Calculated properties

La2Au7Sb3 in R32 by PBE => magnetic moment 0.00 μ_B/atom
Mg10Ge2Sb2Te3 in C2 by PBE => magnetic moment 0.00 μ_B/atom
KMnO2 in P21/m by r²SCANh => magnetic moment 0.00 μ_B/atom
YAsS in Pnma by r²SCAN+rVV10 => magnetic moment 0.00 μ_B/atom
double perovskite Cs2AgAsCl6 by r2SCAN => magnetic moment 0.00 μ_B/atom
Ra2CrTaO6 in Fm-3m by HSE06 => magnetic moment 0.00 μ_B/atom
alpha-Ga2O3 in R-3c by HSE06 => magnetic moment 0.00 μ_B/atom
KHf2AsSe3 in P-1 by r2SCAN => magnetic moment 0.00 μ_B/atom
VReF6 in P4/mmm by r²SCAN+U => magnetic moment 0.00 μ_B/atom
BaB2Se4 in Cccm by PBE => magnetic moment 0.00 μ_B/atom
CsBi2O5F in I41md by r2SCAN => magnetic moment 0.00 μ_B/atom
K2Cr2O5 in C2/m by r²SCAN+U => magnetic moment 0.00 μ_B/atom